Relaxed structures from a DFT study of a regular O atom (as a self-trapping site) near the interface of amorphous HfO2 on amorphous InGaZn4O7

They can include metastable forms and reference structures, such as a clean host or a free molecule. Learned potentials proposed many of the starting structures, and made any amorphous part.

A periodic cell (Ga11Hf40In11O157Zn44), relaxed in r2SCAN:
263
Lattice="11 0 0 0 11 0 0 0 26.5684" pbc="T T T"
O 4.388 8.64 0.096
O 10.952 7.135 0.548
O 2.956 6.483 0.623
In 1.486 2.54 0.86
O 6.781 8.994 0.877
O 9.715 9.517 0.882
Zn 7.333 7.127 1.096
Zn 0.148 10.809 1.072
O 6.173 5.563 1.317
Zn 5.891 1.815 1.415
Zn 2.843 8.385 1.366
O 1.293 4.507 1.465
O 1.855 9.982 1.488
O 5.164 10.995 1.525
In 7.982 10.546 1.555
Zn 4.403 6.01 1.924
O 10.863 1.595 2.042
Zn 3.324 0.066 2.162
Zn 10.165 7.932 2.174
O 7.792 1.458 2.322
O 2.625 1.869 2.493
Zn 5.549 9.171 2.457
O 5.394 3.249 2.6
O 8.894 4.132 2.683
Zn 6.918 4.377 2.694
Ga 9.296 2.369 2.782
O 8.418 7.258 2.778
O 4.251 7.829 2.804
Zn 1.464 5.181 3.224
O 3.447 5.454 3.611
O 7.052 9.958 3.566
Zn 0.984 1.844 3.735
O 0.103 6.502 3.662
In 3.732 3.228 3.754
O 10.27 9.164 3.915
O 3.986 10.571 4.015
In 9.039 5.708 4.124
Zn 5.788 0.23 4.375
Zn 8.197 8.663 4.418
O 9.952 1.871 4.523
O 1.715 3.536 4.454
Ga 3.694 7.119 4.497
O 7.082 4.873 4.631
O 2.207 8.332 4.598
Zn 10.133 10.931 4.704
Ga 0.411 7.942 4.777
O 5.016 2.053 5.045
O 1.266 0.289 5.111
Ga 2.74 10.027 5.181
Zn 6.354 3.355 5.475
O 8.268 7.192 5.672
O 5.059 7.388 5.684
O 10.025 4.936 5.868
Zn 1.017 4.653 5.954
Zn 9.545 3.047 6.111
Zn 6.521 6.133 6.099
O 8.907 10.405 6.112
O 2.294 6.027 6.4
O 6.017 10.838 6.382
O 0.067 7.924 6.578
Ga 1.171 1.319 6.674
Zn 5.371 8.979 6.745
Zn 4.666 1.278 6.774
O 7.757 2.408 6.752
Ga 7.69 0.491 6.947
O 5.351 4.495 6.896
O 3.33 9.507 6.884
O 0.429 2.955 6.961
In 9.467 6.544 7.325
O 2.848 1.125 7.425
Zn 10.179 9.548 7.359
Zn 3.696 5.255 7.493
Zn 1.948 7.572 7.605
O 0.125 0.25 7.76
O 7.641 5.494 7.974
O 6.36 8.31 8.336
In 6.596 3.618 8.419
O 5.245 1.986 8.515
Ga 2.684 10.419 8.468
O 10.674 5.521 8.745
O 7.726 0.237 8.763
Zn 0.65 3.842 8.754
O 9.403 8.369 8.755
O 2.611 4.102 8.927
O 3.523 6.847 8.892
O 1.494 9.029 8.851
Zn 3.329 2.318 9.22
Zn 4.653 8.318 9.439
Ga 0.271 0.881 9.494
Zn 5.811 0.51 9.607
In 6.755 6.415 9.609
O 4.25 10.225 9.568
In 7.708 9.306 9.808
O 2.078 0.719 9.855
O 10.735 2.551 9.905
O 5.384 4.841 10.049
In 10.938 8.896 10.295
O 7.397 3.069 10.414
Zn 8.323 1.33 10.476
In 3.334 5.439 10.477
Ga 10.288 5.847 10.486
O 10.131 10.85 10.455
O 6.094 7.962 10.849
O 8.439 6.059 10.898
O 4.066 2.092 11.062
O 0.536 7.066 11.07
O 6.952 10.976 11.13
Zn 5.602 3.303 11.378
O 8.945 8.811 11.507
In 3.422 10.963 11.501
Zn 8.431 4.199 11.666
O 10.44 4.495 11.755
O 1.664 9.726 11.837
Zn 10.788 2.565 11.881
O 2.3 4.542 12.118
O 3.752 6.855 12.099
Zn 2.094 7.873 12.094
Zn 9.299 10.573 12.279
O 9.102 1.567 12.402
Zn 2.756 2.595 12.485
Zn 8.305 7.321 12.549
O 4.773 9.726 12.54
Ga 5.201 7.941 12.553
Zn 6.378 10.838 12.995
O 1.021 1.694 13.126
Zn 0.596 5.424 13.086
O 5.148 3.981 13.173
O 3.847 0.928 13.449
O 6.544 7.014 13.45
Zn 1.024 10.724 13.425
O 8.193 4.087 13.58
Zn 3.484 5.04 13.646
O 1.4 7.163 13.759
O 6.625 1.64 13.885
O 9.585 6.615 13.862
O 10.225 9.956 13.889
Ga 8.374 2.276 14.042
Zn 6.478 5.052 14.036
O 7.232 9.6 14.271
Zn 10.723 8.086 14.352
O 2.909 3.113 14.452
O 10.983 4.218 14.612
Zn 4.077 10.325 14.638
Hf 4.853 2.292 14.723
O 4.527 8.326 14.714
O 2.082 9.895 14.854
Hf 1.074 2.614 15.123
O 9.636 1.594 15.271
Hf 9.296 5.189 15.313
Hf 2.644 7.747 15.332
O 3.152 5.828 15.388
Hf 8.788 10.308 15.408
Hf 6.577 7.866 15.532
O 7.316 5.898 15.625
O 5.155 3.862 16.001
O 4.79 0.747 16.063
O 8.528 8.351 16.11
O 8.208 3.669 16.182
O 0.714 8.018 16.157
O 7.601 0.574 16.424
O 1.263 1.122 16.529
O 1.771 3.609 16.745
O 10.299 9.991 16.673
Hf 1.3 10.127 16.808
O 9.838 6.017 17.034
O 5.405 6.654 16.97
O 3.007 8.905 17.048
O 5.995 9.18 16.999
Hf 3.372 4.818 17.178
Hf 8.819 2.077 17.378
Hf 6.628 4.745 17.382
Hf 10.183 7.957 17.546
Hf 5.93 0.161 17.647
O 10.252 3.529 18.136
Hf 4.533 8.032 18.146
O 3.013 6.466 18.289
O 10.35 1.017 18.37
Hf 1.109 2.35 18.405
O 7.366 3.071 18.402
O 4.878 4.319 18.469
O 0.631 9.325 18.632
O 7.72 5.958 18.705
O 7.689 0.534 18.844
O 2.892 1.691 18.852
O 8.865 8.764 18.92
O 4.754 9.998 18.909
O 2.231 4.118 19.075
Hf 9.564 5.139 19.189
O 0.141 6.77 19.162
O 5.362 1.557 19.255
Hf 9.389 10.722 19.621
O 5.629 7.519 19.811
Hf 4.001 3.148 19.924
Hf 1.774 5.784 20.114
Hf 7.685 7.757 20.252
Hf 7.186 2.139 20.388
Hf 4.416 0.107 20.531
O 0.717 2.114 20.497
O 8.65 3.768 20.505
Hf 1.174 8.973 20.496
O 2.437 10.488 20.586
O 2.724 7.641 20.692
O 10.945 4.768 20.764
O 9.006 1.244 20.869
O 8.97 6.491 20.942
O 5.782 3.474 21.078
O 10.896 10.461 21.061
O 3.427 4.911 21.166
O 8.368 9.593 21.276
O 6.26 0.519 21.383
O 3.511 1.732 21.431
Hf 10.112 2.824 21.536
Hf 4.693 7.49 21.671
O 4.731 9.534 21.85
Hf 1.651 0.907 21.885
O 6.732 8.03 22.128
O 10.967 8.047 22.053
O 1.376 5.974 22.336
Hf 10.162 5.958 22.493
O 5.678 5.964 22.629
O 7.685 2.542 22.677
Hf 6.634 10.067 22.689
O 1.628 3.183 22.889
Hf 6.422 4.112 22.918
Hf 9.911 9.945 22.863
O 10.831 1.201 22.952
O 1.628 9.763 22.996
Hf 2.856 4.624 23.088
O 10.253 3.992 23.212
O 8.234 5.539 23.413
O 3.576 7.433 23.369
Hf 1.536 7.736 23.47
O 8.287 10.934 23.57
O 4.56 3.541 23.663
O 8.842 8.313 23.774
O 2.333 1.035 23.86
Hf 7.104 7.119 24.085
O 5.689 0.644 24.233
Hf 0.463 2.489 24.529
O 10.935 6.759 24.478
O 6.063 8.939 24.48
Hf 7.696 1.573 24.621
O 2.434 5.731 24.793
O 10.766 9.734 24.756
Hf 4.037 1.917 24.864
Zn 9.077 4.197 24.887
O 7.142 3.635 24.961
Hf 1.82 10.456 25.027
O 9.493 2.131 25.113
O 5.604 6.158 25.253
O 2.103 8.435 25.311
Hf 3.909 7.182 25.433
O 2.346 2.991 25.571
Hf 9.844 8.133 25.642
O 10.925 4.16 25.739
O 3.644 0.064 25.798
O 8.187 7.031 25.901
Hf 5.547 10.219 26.037
O 0.794 0.918 26.081
O 7.243 0.449 26.316
Zn 5.895 4.434 26.256
O 5.061 2.649 26.4
Hf 1.084 5.663 26.375

A periodic cell (Ga11Hf40In11O157Zn44, charge +1, net moment 1 μB), relaxed in HSE06:
263
Lattice="11 0 0 0 11 0 0 0 26.5684" pbc="T T T"
O 4.393 8.62 0.106
O 10.949 7.115 0.532
O 2.947 6.486 0.639
In 1.48 2.506 0.841
O 6.785 8.975 0.885
O 9.726 9.499 0.854
Zn 0.179 10.783 1.037
Zn 7.343 7.103 1.091
O 6.17 5.545 1.308
Zn 5.898 1.794 1.412
Zn 2.859 8.383 1.392
O 1.304 4.47 1.461
O 1.86 9.964 1.538
In 7.997 10.515 1.537
O 5.155 10.981 1.498
Zn 4.412 6.013 1.938
O 10.874 1.582 2.006
Zn 3.324 0.068 2.182
Zn 10.178 7.917 2.172
O 7.822 1.43 2.266
O 2.626 1.872 2.476
Zn 5.557 9.174 2.463
O 5.391 3.231 2.582
Ga 9.308 2.354 2.747
O 8.893 4.112 2.68
Zn 6.913 4.364 2.694
O 8.437 7.232 2.77
O 4.261 7.825 2.817
Zn 1.479 5.167 3.216
O 3.459 5.449 3.617
O 7.064 9.955 3.557
Zn 0.989 1.845 3.719
In 3.737 3.216 3.737
O 0.114 6.489 3.662
O 10.273 9.149 3.918
O 3.994 10.562 4.023
In 9.045 5.686 4.116
Zn 5.791 0.214 4.395
O 1.734 3.528 4.443
Zn 8.21 8.632 4.38
O 9.964 1.865 4.484
Ga 3.697 7.117 4.501
O 7.087 4.868 4.618
O 2.209 8.323 4.617
Zn 10.139 10.925 4.7
Ga 0.413 7.926 4.779
O 5.013 2.07 5.04
O 1.279 0.294 5.108
Ga 2.738 10.023 5.181
Zn 6.356 3.364 5.493
O 8.274 7.176 5.662
O 5.057 7.396 5.685
Zn 1.021 4.638 5.941
O 10.025 4.931 5.858
Zn 9.555 3.035 6.084
Zn 6.52 6.139 6.071
O 8.921 10.445 6.121
O 2.288 6.014 6.409
O 6.024 10.853 6.389
O 0.058 7.915 6.575
Ga 1.185 1.315 6.672
Zn 4.666 1.299 6.771
O 7.763 2.419 6.75
Zn 5.364 8.988 6.752
Ga 7.692 0.512 6.947
O 5.366 4.515 6.904
O 3.329 9.528 6.887
O 0.43 2.944 6.952
In 9.461 6.532 7.312
Zn 10.169 9.548 7.342
O 2.854 1.133 7.429
Zn 3.696 5.26 7.501
Zn 1.935 7.561 7.61
O 0.169 0.228 7.761
O 7.646 5.505 8.003
In 6.593 3.644 8.421
O 6.351 8.325 8.357
O 5.254 2.011 8.512
Ga 2.673 10.424 8.47
Zn 0.644 3.854 8.741
O 9.387 8.373 8.741
O 7.725 0.248 8.759
O 10.662 5.535 8.752
O 2.608 4.109 8.938
O 3.513 6.852 8.904
O 1.507 9.018 8.872
Zn 3.329 2.322 9.217
Zn 4.637 8.329 9.444
Ga 0.281 0.881 9.485
Zn 5.788 0.504 9.577
In 6.745 6.429 9.613
O 4.233 10.233 9.579
In 7.7 9.318 9.791
O 2.081 0.723 9.853
O 10.758 2.55 9.897
O 5.367 4.871 10.049
In 10.912 8.886 10.247
Zn 8.276 1.352 10.445
O 7.381 3.106 10.414
O 10.158 10.829 10.429
In 3.321 5.452 10.469
Ga 10.265 5.869 10.484
O 8.422 6.081 10.906
O 6.07 7.96 10.851
O 4.056 2.096 11.068
O 0.496 7.098 11.086
O 6.933 10.974 11.101
Zn 5.579 3.327 11.363
O 8.91 8.825 11.484
In 3.402 10.982 11.504
Zn 8.421 4.234 11.667
O 10.425 4.524 11.76
Zn 10.797 2.594 11.858
O 1.676 9.786 11.91
O 2.291 4.577 12.115
O 3.719 6.871 12.11
Zn 2.062 7.919 12.106
Zn 9.342 10.582 12.228
O 9.096 1.59 12.321
Zn 2.761 2.646 12.481
Zn 8.274 7.35 12.55
Ga 5.173 7.953 12.531
O 4.731 9.735 12.562
Zn 6.36 10.804 12.949
Zn 0.561 5.484 13.082
O 1.006 1.776 13.168
O 5.152 4.009 13.169
O 3.783 0.963 13.461
O 6.495 7.037 13.46
Zn 1.034 10.78 13.506
O 8.189 4.103 13.601
Zn 3.511 5.147 13.598
O 6.579 1.621 13.82
O 1.367 7.21 13.77
Ga 8.309 2.273 13.903
O 9.547 6.658 13.888
O 10.198 10.002 13.87
Zn 6.477 5.071 14.048
Zn 10.697 8.142 14.346
O 7.173 9.605 14.281
O 2.963 3.206 14.463
Hf 4.851 2.285 14.697
O 10.983 4.305 14.678
Zn 4.045 10.346 14.655
O 4.468 8.348 14.766
O 2.07 9.954 14.97
Hf 1.151 2.755 15.095
O 9.38 1.539 15.214
Hf 9.281 5.262 15.362
O 3.127 5.873 15.385
Hf 2.568 7.8 15.375
Hf 8.733 10.362 15.37
Hf 6.508 7.886 15.524
O 7.292 5.934 15.646
O 5.178 3.858 15.995
O 4.761 0.762 16.056
O 8.474 8.379 16.103
O 0.641 8.038 16.168
O 8.221 3.762 16.257
O 0.994 1.225 16.382
O 7.524 0.512 16.516
O 10.236 10.045 16.62
O 1.879 3.561 16.844
Hf 1.255 10.228 16.921
O 5.335 6.58 16.992
O 5.894 9.131 17.012
Hf 3.467 4.799 17.098
O 9.832 6.053 17.127
O 2.89 8.809 17.174
Hf 8.724 2.059 17.277
Hf 6.63 4.729 17.397
Hf 10.067 8.049 17.475
Hf 5.851 0.114 17.678
O 10.271 3.541 18.072
O 2.125 0.631 18.234
Hf 4.478 7.968 18.177
O 10.155 1.053 18.349
Hf 0.899 2.375 18.406
O 7.258 2.919 18.359
O 2.991 6.294 18.352
O 4.896 4.285 18.483
O 0.327 9.394 18.644
O 7.693 5.869 18.747
O 8.737 8.697 18.91
O 7.521 0.375 18.974
O 4.745 9.91 18.956
O 5.091 1.513 19.204
Hf 9.558 5.141 19.217
O 2.293 3.805 19.266
O 0.28 6.871 19.337
Hf 9.344 10.634 19.597
O 5.617 7.448 19.822
Hf 4.17 3.251 20.076
Hf 1.831 5.677 20.111
Hf 7.648 7.702 20.291
O 0.644 2 20.441
Hf 7.204 2.026 20.362
O 8.665 3.658 20.386
Hf 1.054 8.768 20.395
O 2.372 10.358 20.469
Hf 4.356 10.99 20.552
O 10.949 4.689 20.728
O 2.719 7.591 20.668
O 8.98 1.145 20.871
O 8.978 6.42 20.933
O 10.868 10.349 21.05
O 5.877 3.45 21.102
O 3.341 1.678 21.178
O 3.568 5.024 21.191
O 8.338 9.527 21.271
O 6.161 0.518 21.409
Hf 10.065 2.751 21.532
Hf 4.678 7.388 21.668
Hf 1.577 0.738 21.803
O 4.688 9.459 21.881
O 6.695 8.003 22.146
O 10.94 7.994 22.06
O 1.386 5.941 22.313
Hf 10.2 5.902 22.486
O 7.781 2.527 22.649
O 5.744 5.906 22.635
Hf 6.567 10.05 22.719
Hf 9.86 9.862 22.834
O 10.852 1.184 22.907
O 1.719 3.268 22.942
O 1.667 9.724 22.941
Hf 6.521 4.085 22.976
Hf 2.941 4.692 23.139
O 10.283 3.945 23.176
O 8.265 5.496 23.433
O 3.557 7.262 23.354
Hf 1.532 7.721 23.444
O 8.268 10.884 23.547
O 4.606 3.5 23.628
O 2.361 1.006 23.749
O 8.826 8.273 23.772
Hf 7.1 7.088 24.089
O 5.717 0.591 24.21
Hf 0.534 2.475 24.475
O 10.95 6.728 24.458
O 6.042 8.894 24.486
Hf 7.743 1.515 24.629
O 10.801 9.656 24.689
Hf 4.053 1.891 24.841
Zn 9.132 4.136 24.886
O 2.448 5.679 24.859
Hf 1.846 10.445 24.949
O 7.179 3.582 24.959
O 9.537 2.095 25.069
O 5.593 6.121 25.243
O 2.155 8.43 25.251
Hf 3.902 7.162 25.455
O 2.387 2.905 25.581
Hf 9.851 8.102 25.63
O 3.655 0.03 25.732
O 10.977 4.109 25.72
O 8.192 7.008 25.894
O 0.822 0.872 26.023
Hf 5.552 10.19 26.048
O 7.275 0.392 26.288
Zn 5.906 4.403 26.255
O 5.108 2.602 26.358
Hf 1.086 5.633 26.4

A periodic cell (Ga11Hf40In11O157Zn44, charge +1, net moment 1 μB), relaxed in HSE06:
263
Lattice="11 0 0 0 11 0 0 0 26.5684" pbc="T T T"
O 4.41 8.6 0.06
O 2.957 6.465 0.608
O 10.957 7.114 0.553
In 1.514 2.53 0.824
O 6.777 8.97 0.902
O 9.722 9.497 0.906
Zn 0.15 10.811 1.04
Zn 7.34 7.105 1.112
O 6.168 5.545 1.308
Zn 2.867 8.383 1.346
Zn 5.892 1.802 1.432
O 1.319 4.485 1.443
O 1.879 9.986 1.396
O 5.174 10.981 1.493
In 7.986 10.514 1.562
Zn 4.409 6.013 1.937
O 10.881 1.605 1.997
Zn 3.325 0.071 2.138
Zn 10.179 7.92 2.199
O 7.82 1.444 2.258
O 2.635 1.876 2.458
Zn 5.548 9.182 2.486
O 5.388 3.241 2.595
Ga 9.309 2.365 2.742
O 8.891 4.125 2.684
Zn 6.913 4.37 2.702
O 8.431 7.242 2.786
O 4.237 7.836 2.792
Zn 1.473 5.183 3.201
O 3.453 5.465 3.614
O 7.058 9.967 3.568
Zn 0.987 1.857 3.706
In 3.731 3.227 3.741
O 0.116 6.507 3.667
O 10.278 9.164 3.936
O 3.987 10.565 3.988
In 9.036 5.699 4.125
Zn 5.777 0.23 4.4
O 1.727 3.544 4.422
Zn 8.213 8.66 4.408
O 9.961 1.875 4.48
Ga 3.688 7.135 4.494
O 7.079 4.879 4.622
O 2.208 8.347 4.619
Zn 10.14 10.941 4.719
Ga 0.416 7.939 4.794
O 4.999 2.081 5.046
O 1.291 0.32 5.098
Ga 2.747 10.046 5.177
Zn 6.348 3.373 5.502
O 8.264 7.192 5.671
O 5.058 7.424 5.664
Zn 1.016 4.658 5.926
O 10.018 4.947 5.857
Zn 9.553 3.048 6.084
Zn 6.509 6.153 6.071
O 8.912 10.447 6.127
O 2.281 6.031 6.409
O 6.021 10.867 6.382
O 0.051 7.929 6.587
Ga 1.189 1.339 6.664
O 7.761 2.432 6.744
Zn 4.665 1.305 6.781
Zn 5.359 9.001 6.761
O 0.436 2.968 6.933
O 5.361 4.537 6.906
O 3.347 9.583 6.884
Ga 7.685 0.524 6.953
In 9.451 6.554 7.316
O 2.849 1.168 7.44
Zn 10.164 9.564 7.365
Zn 3.688 5.276 7.508
Zn 1.903 7.554 7.64
O 0.163 0.252 7.742
O 7.642 5.524 8.002
In 6.589 3.665 8.427
O 6.343 8.35 8.367
O 5.253 2.031 8.509
Ga 2.668 10.452 8.476
Zn 0.649 3.893 8.722
O 10.694 5.591 8.732
O 7.709 0.265 8.762
O 9.391 8.399 8.771
O 2.609 4.14 8.945
O 3.511 6.884 8.898
O 1.5 9.048 8.867
Zn 3.325 2.348 9.217
Ga 0.266 0.918 9.462
Zn 4.63 8.364 9.467
Zn 5.752 0.539 9.615
In 6.731 6.471 9.598
O 4.202 10.257 9.615
O 10.713 2.588 9.827
In 7.709 9.352 9.816
O 2.059 0.75 9.857
O 5.368 4.905 10.056
In 10.937 8.944 10.283
Zn 8.269 1.352 10.44
O 7.373 3.119 10.408
O 10.14 10.877 10.417
In 3.324 5.503 10.477
Ga 10.274 5.931 10.459
O 8.426 6.132 10.87
O 6.069 7.995 10.866
O 4.074 2.102 11.054
O 0.503 7.138 11.094
O 6.91 10.989 11.1
Zn 5.576 3.351 11.368
O 8.938 8.894 11.519
In 3.338 10.992 11.54
Zn 8.424 4.275 11.615
O 10.417 4.563 11.708
Zn 10.776 2.636 11.782
O 1.605 9.821 11.97
O 2.295 4.622 12.102
O 3.705 6.921 12.11
Zn 2.042 7.963 12.172
O 9.092 1.604 12.301
Zn 9.452 10.628 12.277
Zn 2.754 2.687 12.41
Zn 8.286 7.387 12.513
Ga 5.168 7.967 12.559
O 4.72 9.754 12.61
Zn 6.375 10.809 12.945
O 1.024 1.837 13.002
Zn 0.567 5.47 13.053
O 5.14 4.035 13.177
O 6.543 7.075 13.437
O 3.732 0.971 13.462
O 8.168 4.115 13.548
Zn 3.476 5.134 13.646
Zn 1.065 10.878 13.705
O 6.535 1.638 13.781
Ga 8.261 2.281 13.848
O 9.54 6.665 13.846
O 1.362 7.159 13.803
Zn 6.477 5.123 13.967
O 10.203 10.018 13.968
Zn 10.688 8.135 14.327
O 7.157 9.643 14.346
O 2.953 3.225 14.414
O 10.933 4.265 14.614
Zn 4.101 10.305 14.616
Hf 4.807 2.271 14.682
O 4.523 8.233 14.763
O 2.211 9.802 14.921
Hf 1.135 2.699 14.987
O 9.284 1.545 15.185
Hf 9.263 5.249 15.273
Hf 2.589 7.778 15.392
Hf 8.721 10.342 15.428
O 3.08 5.811 15.462
Hf 6.535 7.881 15.537
O 7.27 5.927 15.607
O 0.943 0.894 15.686
O 4.766 0.724 16.028
O 5.1 3.813 16.043
O 0.586 8.159 16.138
O 8.567 8.38 16.113
O 8.172 3.771 16.212
O 7.51 0.498 16.559
O 1.843 3.35 16.81
O 10.169 10.172 16.924
Hf 1.331 10.275 16.901
O 5.388 6.582 17.017
O 5.907 9.113 17.041
Hf 3.39 4.686 17.133
O 9.837 5.962 17.053
Hf 8.707 2.103 17.19
O 2.916 8.766 17.17
Hf 6.596 4.748 17.362
Hf 10.188 7.905 17.568
Hf 5.821 0.09 17.677
O 1.999 0.673 18.13
O 10.222 3.369 18.107
O 10.181 0.894 18.203
Hf 4.483 7.942 18.183
O 7.255 2.89 18.329
O 2.975 6.256 18.366
Hf 0.992 2.308 18.486
O 4.896 4.307 18.496
O 7.708 5.849 18.73
O 0.516 9.203 18.67
O 8.789 8.597 18.925
O 7.462 0.269 19.015
O 4.691 9.903 18.973
O 5.108 1.513 19.213
O 2.321 3.813 19.198
Hf 9.565 5.07 19.187
O 0.159 6.62 19.163
Hf 9.267 10.537 19.605
O 5.609 7.41 19.832
Hf 4.204 3.267 20.085
Hf 1.8 5.669 20.094
Hf 7.201 2.009 20.315
Hf 7.65 7.621 20.271
O 8.63 3.656 20.406
O 0.616 2.004 20.469
Hf 1.147 8.902 20.495
Hf 4.388 0.011 20.577
O 2.691 7.55 20.698
O 2.424 10.402 20.672
O 8.997 1.164 20.753
O 10.932 4.641 20.754
O 8.971 6.361 20.939
O 10.829 10.368 21.039
O 5.904 3.441 21.101
O 3.367 1.724 21.176
O 3.516 4.948 21.221
O 8.326 9.508 21.254
O 6.181 0.534 21.44
Hf 10.01 2.754 21.562
Hf 4.698 7.373 21.687
Hf 1.596 0.851 21.878
O 4.753 9.44 21.863
O 10.967 7.935 22.031
O 6.73 7.95 22.144
O 1.38 5.87 22.332
Hf 10.189 5.887 22.488
O 5.738 5.876 22.637
O 7.844 2.526 22.651
Hf 6.641 10.005 22.676
O 1.661 3.094 22.868
Hf 9.957 9.847 22.888
O 10.822 1.153 22.954
Hf 6.525 4.063 22.977
O 1.48 9.693 23.002
Hf 2.864 4.549 23.135
O 10.281 3.936 23.215
O 3.584 7.35 23.368
O 8.265 5.477 23.453
Hf 1.546 7.654 23.452
O 8.315 10.877 23.52
O 4.591 3.462 23.608
O 2.439 0.91 23.772
O 8.875 8.254 23.772
Hf 7.124 7.081 24.102
O 5.734 0.611 24.237
Hf 0.468 2.462 24.518
O 10.959 6.724 24.482
O 6.115 8.911 24.468
Hf 7.75 1.479 24.622
O 2.438 5.677 24.795
O 10.749 9.719 24.811
Hf 4.077 1.856 24.856
Zn 9.104 4.139 24.911
O 7.156 3.547 24.957
Hf 1.839 10.414 25.015
O 9.518 2.099 25.135
O 5.614 6.111 25.238
O 2.127 8.394 25.267
Hf 3.915 7.133 25.436
O 2.371 2.937 25.505
O 10.961 4.121 25.736
Hf 9.856 8.105 25.666
O 3.671 0.019 25.773
O 8.194 7.014 25.911
O 0.834 0.908 26.034
Hf 5.576 10.178 26.045
O 7.307 0.36 26.283
Zn 5.904 4.393 26.264
O 5.074 2.613 26.391
Hf 1.089 5.649 26.379
